First-principles data

Compound	Symmetry	Functional	Remark	Result
CrPd$_{3}$Au	C2/c, No. 15	r2SCAN meta-GGA	-	magnetic moment 0.0 μB per atom
CrFe$_{4}$Al$_{3}$	P4/mmm, No. 123	r2SCAN meta-GGA	-	largest spin moment within a sphere 2.46 μB
Zr2Rh3Ir3	Pmmm	r2SCAN meta-GGA	-	reflectance (450 nm) 55 %; reflectance (550 nm) 50 %; reflectance (633 nm) 57 %; reflectance (650 nm) 58 %
ordered GeSe$_{0.875}$S$_{0.125}$	P-1, No. 2	r²SCAN+rVV10	-	gap slope with pressure -61.7 meV/GPa; theoretical gap slope with log volume 1.59 eV; hydrostatic bulk modulus 25.8 GPa
Cs3Tm3PuS8	R-3m	r²SCAN+rVV10	-	mean Bader basin volume (Cs) 35.9 Å³; mean Bader basin volume (Tm) 14.5 Å³; mean Bader basin volume (Pu) 18.7 Å³; mean Bader basin volume (S) 32.0 Å³
Sr$_{2}$Pd$_{4}$In$_{3}$Bi	P-4m2, No. 115	r2SCAN meta-GGA	-	permittivity at 633 nm (ε1) -13; permittivity at 633 nm (ε2) 8.6
Ba$_{3}$Au$_{4}$Sb$_{4}$	C2/m, No. 12	r²SCAN+rVV10	-	elastic constant (C11) 103 GPa; elastic constant (C12) 47.6 GPa; elastic constant (C13) 35.2 GPa; elastic constant (C22) 106 GPa; elastic constant (C23) 33.9 GPa; elastic constant (C33) 79.4 GPa
Ba4AuTe3	Pmmm	r²SCAN+rVV10	-	electrons per atom (filled shells, Te 5p) 5.4; band centre from the Fermi level (filled shells, Te 5p) -3.04 eV
ScRhZn$_{2}$	I4/mmm, No. 139	r2SCAN meta-GGA	-	field gradient Vzz (Zn) -4.45 ×10²¹ V/m²; field gradient's asymmetry (Zn) 0.00; quadrupole coupling size (Zn) 13.1 MHz; highest NQR line (Zn) 3.94 MHz
La$_{2}$YScSe$_{6}$	P2$_{1}$/c, No. 14	r²SCAN+rVV10	-	distance to the next valence band 0.10 eV
K$_{3}$RuO$_{4}$F	I4/mcm, No. 140	r2SCAN meta-GGA	-	Neel temperature 8.9 K; mean field temperature 13 K; Curie Weiss temperature -13 K; magnon bandwidth 3.5 meV; fastest magnon speed 2.3 km/s; slowest magnon speed 1.2 km/s
K$_{4}$Pa$_{3}$PuTe$_{8}$	R-3m, No. 166	r²SCAN+rVV10	-	volume 36 Å³ per atom
Th$_{8}$In	I4/mmm, No. 139	r2SCAN meta-GGA	-	unscreened plasma energy of free electrons 4.33 eV; lowest plasmon 12.13 eV; plasmonic quality −ε1/ε2 at 633 nm 0.84; sunlight absorbed by an opaque piece 22 %; daylight through a 10 nm film 13 %; width of hyperbolic range 0.00 eV
Rb$_{2}$CaYbBi$_{2}$	P-4m2, No. 115	r²SCAN+rVV10	-	formation energy -0.8 eV per atom
Ca$_{4}$Rh$_{7}$Sb$_{6}$	Im-3m, No. 229	r2SCAN meta-GGA	-	electrons per atom (filled shells, Rh 4d) 8.6; band centre from the Fermi level (filled shells, Rh 4d) -2.44 eV; electrons per atom (filled shells, Sb 5s) 1.6; band centre from the Fermi level (filled shells, Sb 5s) -10.09 eV; electrons per atom (filled shells, Sb 5p) 3.6; band centre from the Fermi level (filled shells, Sb 5p) -3.65 eV
Ca$_{4}$Zn$_{3}$Sn	R-3m, No. 166	r2SCAN meta-GGA	-	mean Bader basin volume (Ca) 15.3 Å³; mean Bader basin volume (Zn) 32.5 Å³; mean Bader basin volume (Sn) 44.4 Å³
YMg4Ag	P-62m	r2SCAN meta-GGA	-	unscreened plasma energy of free electrons 3.67 eV; least unscreened plasma energy over polarisations 2.97 eV; lowest plasmon 10.55 eV; plasmonic quality −ε1/ε2 at 633 nm 0.62; sunlight absorbed by an opaque piece 31 %; daylight through a 10 nm film 27 %
UCu$_{2}$Si$_{2}$	I4/mmm, No. 139	r2SCAN meta-GGA	-	formation energy -0.4 eV per atom
TiV2Te6	C2/m	r²SCAN+rVV10	-	electrons per atom (filled shells, Te 5p) 4.3; band centre from the Fermi level (filled shells, Te 5p) -2.67 eV
CrMn$_{2}$Pt	P4/mmm, No. 123	r2SCAN meta-GGA	-	bulk modulus 130 GPa
Nb$_{6}$SnSb	Pm-3, No. 200	r2SCAN meta-GGA	-	interband ε2 (0.5 eV) 78; interband ε2 (0.75 eV) 51; interband ε2 (1 eV) 39; interband ε2 (1.25 eV) 40; interband ε2 (1.5 eV) 38; interband ε2 (2 eV) 26
MgRuIn$_{2}$	Cmcm, No. 63	r2SCAN meta-GGA	-	field gradient Vzz (Mg) -2.03 ×10²¹ V/m²; field gradient's asymmetry (Mg) 0.94; quadrupole coupling size (Mg) 9.75 MHz; highest NQR line (Mg) 2.60 MHz; field gradient Vzz (Ru) 2.25 ×10²¹ V/m²; field gradient's asymmetry (Ru) 0.42
TiPdZn$_{2}$	F-43m, No. 216	r2SCAN meta-GGA	-	mean Bader charge (Ti) 1.38 e; mean Bader charge (Pd) -1.20 e; mean Bader charge (Zn) -0.09 e
Ag4SiTe5	I4	r²SCAN+rVV10	-	bulk modulus 55 GPa
Rb$_{7}$Fe$_{2}$O$_{8}$	P2$_{1}$/c, No. 14	r²SCAN+U shifted to the HSE06 gap	-	refractive index at long wavelengths 1.90; electronic permittivity 3.59; refractive index at 589 nm 1.90; birefringence at long wavelengths 0.053; birefringence at 589 nm 0.230; onset of direct absorption at 1 per μm 1.34 eV
ZrTi$_{2}$Al	Amm2, No. 38	r2SCAN meta-GGA	-	states at the Fermi level per eV per atom of its element (Zr 4d) 0.48; states at the Fermi level per eV per atom of its element (Ti 3d) 0.69; states at the Fermi level per eV per atom of its element (Al 3p) 0.14
Tb4RhCd	F-43m	r2SCAN meta-GGA	metallic, and in good metals electrons carry most of the heat	bulk over shear modulus 2.15; longitudinal sound speed 3.35 km/s; transverse sound speed 1.80 km/s; mean sound speed 2.00 km/s; Debye temperature 201 K; minimum lattice thermal conductivity 0.44 W/(m K)
ordered Cd$_{0.5}$Zn$_{0.5}$Te$_{0.5}$Se$_{0.5}$	R3m, No. 160	r²SCAN+rVV10	-	field gradient Vzz (Te) 1.20 ×10²¹ V/m²; field gradient's asymmetry (Te) 0.00; field gradient Vzz (Se) 0.37 ×10²¹ V/m²; field gradient's asymmetry (Se) 0.00
CoPSe	Pca2$_{1}$, No. 29	r2SCAN meta-GGA	-	mean Bader basin volume (Co) 10.3 Å³; mean Bader basin volume (P) 15.1 Å³; mean Bader basin volume (Se) 18.2 Å³
Ba$_{3}$SrNb$_{2}$O$_{9}$	P6$_{3}$/mmc, No. 194	r²SCAN shifted to the HSE06 gap	-	refractive index at 589 nm (across c) 2.02; refractive index at 589 nm (along c) 1.96
SrNbF$_{6}$	R-3m, No. 166	r2SCAN meta-GGA	-	effective density of valence states at 300 K 2.6e+21 per cm³
Lu$_{2}$AlSi$_{2}$	Immm, No. 71	r2SCAN meta-GGA	-	quadrupole coupling size (Al) 5.66 MHz; highest NQR line (Al) 1.60 MHz; field gradient Vzz (Si) 3.17 ×10²¹ V/m²; field gradient's asymmetry (Si) 0.78